Calculated properties

ωB97M-V/C-PCM//B3LYP-D4 gives Si–N hydrolysis (cluster: Si(OH)3-N(CH3)2, model for: SiCN, reagent and solvent: water) (associative pathway in pure water, 3 extra explicit H2O) (remark: this method missed its lab check; ωB97M-V's Si-N barriers are far below those from measured etch rates) a Gibbs energy of activation at 25 °C taken as the largest increase from the reactants or any preceding minimum of 45.4 kJ/mol and a log10 of the Eyring rate constant per bond (s⁻¹) in pure water at 25 °C of 4.8. HSE06 on r2SCAN+rVV10 geometries predicts that the 180° domain wall on (100) in polar orthorhombic (Pca21) HfO2 (with the tetragonal pattern kept and the polar layers in register, strained across the polar axis by +3% along a and 0% along b) (remark: not checked against measurements) has a domain wall energy per unit area of 191.5 mJ/m² and an Em of the whole wall for one step, with O retained in its cation tetrahedron of 119.2 mJ/m². r2SCAN on r2SCAN+rVV10 geometries gives Mo-site-doped 2H-MoSe2 (P63/mmc) with an atomic ratio Nb/(Mo + Nb) of 2% (3.2×10²⁰ cm⁻³) (bulk layered compound, periodic impurities in the neutral charge state, lattice vectors from r2SCAN+rVV10 before doping, SOC off) (remark: the same calculation in HSE06 missed its lab check) a calculated change in the gap between the host-like VBM and CBM on doping of -0.020 eV. r2SCAN+rVV10 gives Y-substituted GaN in the layered hexagonal phase, kept flat, with Y at 16.7% cation-site occupancy (in-plane cell vectors of the wurtzite phase's (0001) plane scaled by +2% biaxial strain, one special quasi-random Ga40Y8N48 cell) (remark: not checked against measurements) an a-axis length of 3.350 Å and a c-axis lattice constant of 4.911 Å. r2SCAN-D4//ωB97X-D3(BJ) predicts that gaseous Zr(MeCp)Me (name: methyl(methylcyclopentadienyl)zirconium) (remark: not checked against measurements; a ground state's spin is unsure) has an adiabatic electron affinity (AEA) of 0.54 eV and an E(neutral) − E(anion) at the anion's equilibrium geometry of 0.62 eV. r²SCAN predicts that hexagonal Zr-Al compound Zr4Al3 (#191) (remark: not checked against measurements) has a ħ²ω_p² (Drude, E ∥ a) of 10.9 eV² and a squared Drude plasma frequency (ħω_p)² along c of 24.8 eV². HSE06 on r2SCAN geometries gives an O atom (bonded to 1 Ga and 2 Zn at 1.80 to 2.11 Å) in InGaZnO4 (amorphous, low density, 4.75 g/cm³) (melt-quench model no. 8, without defects) (remark: such values missed their lab check; a learned potential made the glass) a ¹⁷O quadrupole coupling C_Q (eQV_zz/h) of 4.73 MHz. ωB97X-D3(BJ) gives gaseous W(O)H2⁻ (doublet, anion of: dihydridooxotungsten) (remark: a ground state's spin is unsure) an ω_harm (mode 1 of 6, numbered by increasing wavenumber) of 425 cm^-1, an ω_harm (mode 2 of 6, numbered by increasing wavenumber) of 514 cm^-1, an ω_harm (mode 3 of 6, numbered by increasing wavenumber) of 689 cm^-1, an ω_harm (mode 4 of 6, numbered by increasing wavenumber) of 1021 cm^-1, an ω_harm (mode 5 of 6, numbered by increasing wavenumber) of 1710 cm^-1 and an ω_harm (mode 6 of 6, numbered by increasing wavenumber) of 1763 cm^-1. ωB97X-D3(BJ) predicts that gaseous MoFCl2⁺ (triplet, cation of: dichlorofluoromolybdenum) has an E_ZPE of 0.128 eV. RPBE on r2SCAN+rVV10 geometries predicts that single Ta atom on freestanding monolayer 1H-MoTe2 with a V_Mo defect (remark: not checked against measurements; a trap on the path costs more to leave; leaving the opening costs more) has a penetration barrier through the sheet from the landing site of 0.12 eV. RPBE on rescaled r2SCAN geometries gives a free-standing 1.09 nm thick (110) film of cubic iridium (Ir) (#225) (8 atomic layers thick, top surface covered by an ordered chlorine overlayer at 9.5 atoms nm⁻²) (remark: this method missed its lab check on elements' work functions) a WF (avg. of top and bottom faces) of 5.23 eV. harmonic transition-state theory on optB88-vdW//rev-vdW-DF2 gives CH3CH2CH3(a) → CH3CH2CH2(a) + H(a) on the Si-terminated (111) face of NiSi2 (remark: the same calculation in rev-vdW-DF2 missed its lab check on barriers) a log10 k_fwd (s⁻¹) at 200 °C of -4.3, a log10 k_fwd (s⁻¹) at 300 °C of -1.5, a log10 k_fwd (s⁻¹) at 400 °C of 0.5, a log₁₀(k_−1/s⁻¹), reverse step, per site with θ = 1 for each reacting adsorbate, T = 300 °C of -4.4 and a log10 of the reactive sticking probability at 300 °C of -13.7. PBEsol gives Y+Nb co-substituted HfO2 with the tetragonal P42/nmc structure (cation-site fractions: 12.5% Y, 12.5% Nb) (fully relaxed Hf24Y4Nb4O64 supercell, one special quasi-random structure) (remark: not checked against measurements) a pseudocubic lattice parameter, shortest axis of 5.079 Å, an intermediate edge length of the pseudocubic cell of 5.096 Å and a length of the longest pseudocubic cell edge of 5.162 Å. transition-state theory on HSE06-D3(BJ)//r2SCAN+rVV10 with a ωB97M-V cluster correction gives the reaction Ge2H6(g) → GeH3* + GeH3* (dissociative adsorption) at the two atoms of the upper terrace's last dimer (bare Si and bare Si) on otherwise H-terminated Si(001)-(2×1) with rebonded SB steps (in-plane supercell area 4.73 nm²) (remark: r2SCAN+rVV10 missed its lab check on barriers) a log10 of the surface reaction rate constant in s⁻¹, starting from the adsorbed state, at 800 °C of 9.1 and a log10 of the surface reaction rate constant in s⁻¹, starting from the adsorbed state, at 1000 °C of 9.6. scalar-relativistic r2SCAN gives an isolated Cr⁰–Hg⁰ atom pair (lowest-lying state found, unrestricted orbitals) a total spin squared ⟨S²⟩ at an interatomic distance of 2.2 Å of 12.01, a total spin squared ⟨S²⟩ at an interatomic distance of 2.4 Å of 12.01 and a total spin squared ⟨S²⟩ at an interatomic distance of 2.6 Å of 12.01. PBEsol + Boltzmann transport with a constant mean free path gives orthorhombic scandium phosphide (Sc3P2) (#62) (structure optimized with r2SCAN, axes chosen so that c > a > b) (remark: the same calculation in r2SCAN missed its lab check; the mean Hall coefficient's sign depends on the scattering that is assumed; so anisotropic that a polycrystal's value can lie far from the mean) an ordinary Hall coefficient R0 at 295 K in a weak field parallel to a (negative for electron-like carriers) of 0.724 ×10⁻¹⁰ m³/C, an ordinary Hall effect (OHE) coefficient in a weak b-axis magnetic field at 295 K (negative for electrons) of -2.83 ×10⁻¹⁰ m³/C, a normal Hall coefficient at 295 K in a weak magnetic field parallel to c (negative for n-type conduction) of -2.77 ×10⁻¹⁰ m³/C and a directionally averaged low-field Hall coefficient R0 at T = 295 K of -1.62 ×10⁻¹⁰ m³/C. B2GP-PLYP-D3(BJ)//ωB97X-D3(BJ) gives the gas-phase dissociation c-C5HF7 → C5F7 (SMILES FC1=[C]C(F)(F)C(F)(F)C1(F)F) + H (parent molecule: 1,3,3,4,4,5,5-heptafluorocyclopentene) (remark: not checked against measurements) a bond dissociation energy D_0 of 5.07 eV. r2SCAN+rVV10//rev-vdW-DF2 gives TaH2(NH3)Cp2 adsorbed on N-terminated ε-TaN(10-11) (remark: the same calculation in rev-vdW-DF2 missed its lab check) an E_f (vs. Ta(s), CH4(g), NH3(g), H2(g)) of 7.62 eV. PBEsol predicts that anatase TiO2 with 1 Be for Ti and 2 Ta for Ti in 16 formula units (lowest arrangement found, stress-free, space group P1) (remark: not checked against measurements) has a lowest non-acoustic phonon frequency at the gamma point (48-atom cell, LO-TO splitting omitted) of 58 cm^-1 and a maximum zone-center optical frequency ω_max for the 48-atom cell excluding LO-TO splitting of 963 cm^-1. PBEsol gives P42/nmc-phase Hf0.5Zr0.5O2 whose cation sites are 6.25% Y and whose O sites are 1.56% vacant, the vacancies compensating the dopant (in-plane cell vectors of the polar phase's (111) plane scaled by +1% biaxial strain, own orientation of lowest energy, one special quasi-random Hf15Zr15Y2O63 cell) (remark: the same calculation in r2SCAN+rVV10 missed its lab check; the tetragonal cell is distorted, and is tetragonal only on average) a relative energy (polar Pca2_1 film = 0) of 14.1 meV per formula unit. LDA on r2SCAN+rVV10 geometries gives Mg impurity replacing Hf at the 180° DW on (010) in the polar o-phase (Pca2_1) of Hf0.5Zr0.5O2 (cation-ordered (planes alternating along c), tetragonal pattern and polar-layer alignment preserved, q = -2 defect at (0, 0, 0) referred to the nonpolar parent cell, 53 Å² of boundary per defect) (remark: not checked against measurements; uncorrected for its images' field, which can attract the wall) an absolute value of the defect energy difference between the two domains of 0.002 eV. RPBE ΔSCF on r2SCAN+rVV10 geometries predicts that an O atom (in C4H10AlO; bonded to C and Al, and to Ru of the surface) of reacted AlMe2(OiPr) (split into C4H10AlO (on Ru) and CH3 (on Ru)) on adsorbate-free Ru(0001) (0.99 nm⁻² coverage) (remark: not checked against measurements; other products may be lower) has a core-level O 1s binding-energy shift (relative to O bonded to C and Al in gaseous AlMe2(OiPr), after adding the adsorbate-free surface's work function) of -0.71 eV. r²SCAN gives O-site F in amorphous In-Ga mixed oxide ([In]:[Ga] = 1:5) (at an O site with original Ga–O bond lengths of 1.84, 1.90 and 1.98 Å, EF at the CBM, referenced to ½F2 and ½O2) (remark: a learned potential made the glass; not checked against measurements; one site in one model) a formation energy at charge +1 of -0.44 eV. HSE06-D3(BJ)//r2SCAN+rVV10 gives the reaction O-H* + HfCl4 → O-HfCl3* + HCl at a full inhibitor layer of butanal (bound by butanal + H* → C4H9O*; 3.0 per nm²), less one molecule per cell, on hydroxylated m-ZrO2(-111), bridging OH coverage 4.5 nm⁻² (in-plane cell area 1.33 nm²) (remark: not checked against measurements; from a constrained structure, not a true saddle; the true top may be higher) an ETS relative to the separated reactants of -2.88 eV, an Ea from the adsorbed state of 0.46 eV and a shift of the transition-state energy by the inhibitor, inhibited less uninhibited surface, each at its best site of -0.08 eV.